Computed values

dried amorphous SiO2 surface with strained, exposed Si and a free OH density of 1.4 nm⁻², C atom (bonded to H and 2 O) of intact adsorbed HCOOH, adsorbed at a surface density of 0.69 × 10¹⁴ per cm² / r2SCAN on r2SCAN+rVV10 geometries (remark: one small patch, and a learned potential made the glass; the surface is metastable, as it has a lower form; at best metastable, as a reacted form is lower; less sure, as electrons probably drifted into a level that the hole pulls down) / Bader charge of C with the core hole (hole charge included): 0.47 e / Bader electrons gained by the adsorbate upon core-hole creation (overestimates the charge transfer): 0.57
a-HfO2 (6.7 OH/nm²), C atom (bonded to H and 2 N; C-N 1.33 to 1.35 Å) of intact adsorbed 1,2,4-triazole, adsorbed at a surface density of 0.84 × 10¹⁴ per cm² / r2SCAN on r2SCAN+rVV10 geometries (remark: one small patch, and a learned potential made the glass; less sure, as electrons probably drifted into a level that the hole pulls down) / Bader charge of C with the core hole (hole charge included): -0.21 e / Bader electrons gained by the adsorbate upon core-hole creation (overestimates the charge transfer): 0.18
β-Si3N4 [P63/m, hexagonal], C(Si)-V(N) pair, charge -1, on the N site with 3 Si at 1.73 to 1.74 Å, atom: C with 3 N at 1.55 to 1.56 Å, part of the defect / r²SCAN (remark: the vacancy's electrons may be shared out unevenly) / C Bader charge q (ground state): 0.56 e
bare Si(100) p(2×2) surface with tilted dimers, C atom (bonded to 3 H and In; one of 3 alike) of intact adsorbed InMe3, adsorbed at a surface density of 0.85 × 10¹⁴ per cm² / r2SCAN on r2SCAN+rVV10 geometries (remark: at best metastable, as a reacted form is lower) / ground-state q_Bader(C): -0.30 e / Bader charge of C with the core hole (hole charge included): -1.20 e / Bader electrons gained by the adsorbate upon core-hole creation (overestimates the charge transfer): 0.17 / peak-to-peak variation of the initial-state carbon 1s shift among like atoms: 0.27 eV
Mo(110), with half a layer of O in threefold hollows (2×1), C atom (bonded to 3 H and In; C-In 2.22 Å) of intact adsorbed InMe3, coverage 0.89 per nm² / r2SCAN on r2SCAN+rVV10 geometries (remark: at best metastable, as a reacted form is lower) / ground-state q_Bader(C): -0.34 e / Bader charge of C with the core hole (hole charge included): -1.21 e / Bader electrons gained by the adsorbate upon core-hole creation (overestimates the charge transfer): 0.32
bare Ir(111), C atom (in C2H6NSi; bonded to 3 H and N; one of 2 alike) of reacted SiH3(NMe2) (split into C2H6NSi (on Ir) and 3 × H (on Ir)), coverage 0.98 per nm² / r2SCAN on r2SCAN+rVV10 geometries (remark: other products may be lower; the hole is probably overscreened in this small cell; a charge-transfer final state, so the main line may lie higher) / Bader charge of C with the core hole (hole charge included): -0.74 e / Bader electrons gained by the adsorbate upon core-hole creation (overestimates the charge transfer): 0.50
Ru(0001), with a quarter layer of O in hcp hollows (2×2), C atom (in C6H6, which has no bond to the surface; bonded to H and 2 C; one of 6 alike) of reacted Mo(C6H6)2 (split into C6H6Mo (on O and Ru) and C6H6 (with no bond to the surface)), coverage 0.99 per nm² / r2SCAN on r2SCAN+rVV10 geometries (remark: other products may be lower) / ground-state q_Bader(C): -0.06 e / peak-to-peak variation of the initial-state carbon 1s shift among like atoms: 0.05 eV
bare Rh(111), C atom (in C2CoNO3; bonded to O and Co, and to Rh of the surface; one of 2 alike) of reacted Co(CO)3(NO) (split into C2CoNO3 (on Rh) and CO (on Rh)), coverage 1.01 per nm² / r2SCAN on r2SCAN+rVV10 geometries (remark: other products may be lower) / ground-state q_Bader(C): 0.87 e / Bader charge of C with the core hole (hole charge included): 0.20 e / Bader electrons gained by the adsorbate upon core-hole creation (overestimates the charge transfer): 1.04
adsorbate-free Co (0001) facet, C atom (in C6H5S; bonded to H and 2 C, and to Co of the surface; C-C 1.43 to 1.44 Å, C-surface Co 2.32 Å; one of 2 alike) of reacted PhSH (split into C6H5S (on Co) and H (on Co)), adsorbed at a surface density of 1.19 × 10¹⁴ per cm² / r2SCAN on r2SCAN+rVV10 geometries (remark: other products may be lower) / ground-state q_Bader(C): -0.19 e / Bader charge of C with the core hole (hole charge included): -1.24 e / Bader electrons gained by the adsorbate upon core-hole creation (overestimates the charge transfer): 0.83
bare Cu(111), C atom (bonded to 2 O and C) of intact adsorbed acetic acid, coverage 1.14 per nm² / r2SCAN on r2SCAN+rVV10 geometries / ground-state q_Bader(C): 1.59 e / Bader charge of C with the core hole (hole charge included): 0.35 e / Bader electrons gained by the adsorbate upon core-hole creation (overestimates the charge transfer): 0.93
a-Al2O3 (7.2 OH/nm²), C atom (bonded to 2 H, O and C) of intact adsorbed SiMe3(OEt), adsorbed at a surface density of 0.90 × 10¹⁴ per cm² / r2SCAN on r2SCAN+rVV10 geometries (remark: one small patch, and a learned potential made the glass; the surface is metastable, as it has a lower form) / ground-state q_Bader(C): 0.53 e / Bader charge of C with the core hole (hole charge included): -0.58 e / Bader electrons gained by the adsorbate upon core-hole creation (overestimates the charge transfer): 0.09
clean RuAl(110) surface, C atom (in C12H13Ru; bonded to 2 H and 2 C; one of 2 alike) of reacted (benzene)(1,3-cyclohexadiene)ruthenium (split into C12H13Ru (on Al and Ru) and H (on Ru)), adsorbed at a surface density of 1.00 × 10¹⁴ per cm² / r2SCAN on r2SCAN+rVV10 geometries (remark: other products may be lower) / ground-state q_Bader(C): 0.09 e
InP [F-43m, cubic], C substituting for In at an intrinsic stacking fault (ISF) on (111), defect charge of +1 / r2SCAN (VASP) / Bader charge of C at the site nearest the fault plane: -0.9 e / distance from C on the site closest to the fault plane to its nearest P neighbor: 1.987 Å / C off-site displacement (site nearest the fault plane): 0.03 Å / Bader charge on C in the bulk-like region far from the fault: -0.9 e / smallest carbon–phosphorus separation well away from the fault: 1.988 Å / off-center displacement of C far from the fault: 0.01 Å
hydroxylated cubic bixbyite Y2O3(111) (3.1 bridging OH/nm²), C atom (in C3H9Si; bonded to 3 H and Si; one of 3 alike) of the adsorbed product of the step O-H* + SiMe3(NMe2) → O-SiMe3* + HNMe2, adsorbed at a surface density of 0.52 × 10¹⁴ per cm² / r2SCAN on r2SCAN+rVV10 geometries (remark: the product may have lower forms) / ground-state q_Bader(C): -0.70 e / Bader charge of C with the core hole (hole charge included): -1.39 e / Bader electrons gained by the adsorbate upon core-hole creation (overestimates the charge transfer): 0.10 / peak-to-peak variation of the initial-state carbon 1s shift among like atoms: 0.44 eV
HfZrO4 [Pc], C on O's site next to Mg on Hf's site, polar orthorhombic phase, Hf and Zr in alternate (001) planes, charge +2, on the O site with 2 Hf at 2.04 to 2.13 Å and 1 Zr at 2.17 Å, atom: C with 2 O at 1.30 to 1.33 Å, 1 Hf at 2.34 Å and 1 Mg at 2.34 Å, part of the defect / r²SCAN / C Bader charge q (ground state): 1.09 e
bare NiSi(010), in the setting Pnma, whose b is the shortest axis, C atom (in C6H18N3Si; bonded to 3 H and N; one of 6 alike) of reacted SiH(NMe2)3 (split into C6H18N3Si (on Si) and H (on Ni)), coverage 0.89 per nm² / r2SCAN on r2SCAN+rVV10 geometries (remark: the thin slab distorts; the surface is metastable, as it has a lower form; other products may be lower; the hole is probably overscreened in this small cell) / Bader charge of C with the core hole (hole charge included): -0.79 e / Bader electrons gained by the adsorbate upon core-hole creation (overestimates the charge transfer): 0.57